formula  symmetry  case  functional  remark  result
La5YAs6  C2/m  neutral Y_i, 36-atom simulation cell  r2SCAN  -  maximum host-atom displacement 0.432 Å
Ba2IrZn6  P-3m1  -  PET-OMat-S (machine-learned potential)  doubtful: it relaxed to a cell whose proportions differ from the given one's by over 8%  C44 16.79 GPa; frequency of the highest optical mode at Γ in the computed cell 205.8 cm⁻¹; νH 0.301; polycrystalline longitudinal sound velocity 2.828 km/s; shear sound speed (polycrystalline) 1.509 km/s; θD^el 173.1 K